| Crystal | Space group | Case | Theory | Remark | Result |
|---|---|---|---|---|---|
| Ge dangling bond (backed by three Si) with N in place of the Ge near the interface of SiO2 on relaxed Si0.75Ge0.25(001) | - | at a depth of 0.6 Å in the Si<sub>0.75</sub>Ge<sub>0.25</sub> from interface 2 | r2SCAN | one site in one model; shallow levels aren't counted | charge state stable throughout the band gap of Si<sub>0.75</sub>Ge<sub>0.25</sub> 0.00 e |
| 3C-SiC | F-43m | Zn on Si's site, net spin 1 μB at charge -1 and 0 μB at charge -2 | HSE06 | from an extrapolated curve; such barriers missed their lab check, and real ones can be far lower | classical hole capture barrier at charge -2 from the configuration coordinate diagram 0.92 eV |
| MgZnSe<sub>2</sub> | P-4m2 | substitutional Sr on the Zn site, atomically ordered alloy | r2SCAN+rVV10 | - | Bader charge on Sr for defect charge state q = 0 1.50 e |
| a-GaZnO (Ga:Zn = 2:1) | - | O atom (bonded to 3 Ga; 3.82 Å from the defect) at interstitial H (charge -1; as H on metal; nearest metals Ga at 1.6 Å, Zn at 1.8 Å, Ga at 3.0 Å, Ga at 3.1 Å and Ga at 3.2 Å) | r2SCAN | such values missed their lab check; a learned potential made the glass; usually not the lowest form at this charge; includes a lasting rearrangement of the glass | ¹⁷O quadrupole coupling C_Q (eQV_zz/h) 6.24 MHz; asymmetry parameter η of the electric field gradient tensor 0.48 |
| SiHCl<sub>2</sub>(ads) on Si-terminated t-WSi<sub>2</sub>(112) (F precoverage = 14.5 nm⁻²) | - | surface cell area 1.24 nm² | optB88-vdW//rev-vdW-DF2 | the same calculation in rev-vdW-DF2 missed its lab check on clean surfaces; the surface itself rearranges; the layer rearranges into a higher form than its reference, and a lower one may exist; the layer has a lower arrangement that the search missed; may include a further rebuilding of the surface | formation energy E<sub>f</sub> with respect to gaseous HCl, SiH<sub>4</sub> and H<sub>2</sub> -1.83 eV |
| hydrogen-passivated Ge(100)-2×1 surface with one hydrogen atom on each dimer atom | - | etch step (*Ge)2(*GeH)Ge• + CHF3(g) → (*Ge)2(*GeH)GeF + CHF2(g) (the dangling bond taking F from CHF3), 1.28 nm² surface cell | r2SCAN+rVV10 | its k-points omit Γ, so the gap may be too wide | lowest unoccupied energy level of the slab relative to vacuum after the reaction step and removal of any gaseous product -3.83 eV |
| (101)-oriented α-cristobalite SiO<sub>2</sub> with surface concentrations of 2.4 × 10¹⁴ OSi(CH3)3/cm² and 2.4 × 10¹⁴ OH/cm² | - | C atom (in a molecule with no bond to the surface; bonded to 3 H and C) of intact adsorbed butanal, surface coverage 0.61 nm⁻² | HSE06 ΔSCF on r2SCAN+rVV10 geometries | not checked against measurements; one of several forms of this termination; at best metastable, as a reacted form is lower | core-level C 1s binding-energy shift (relative to C bonded to 3 H and C in gaseous butanal) -0.65 eV |
| Si-Si bond oxidation by H<sub>2</sub>O<sub>2</sub> in water (silicon cluster model Si(OH)<sub>3</sub>-SiH<sub>2</sub>F) | - | stepwise oxidative pathway, 1 M etchant, 3 added explicit waters | DLPNO-CCSD(T)/CBS//B3LYP-D4 plus ωB97M-V/SMD solvation | this method missed its lab check | ΔG(separated reactants → reactant complex) at 25 °C 18.7 kJ/mol; free energy of the intermediate before bond cleavage with respect to the isolated reactants at 25 °C 56.8 kJ/mol; Gibbs energy of the second transition state relative to the separated reactants (2 Si-O bonds form, Si-Si breaks, O-O breaks and H transfer, 25 °C) 74.8 kJ/mol; Gibbs free energy of the product complex relative to the separated reactants at 25 °C -577.7 kJ/mol |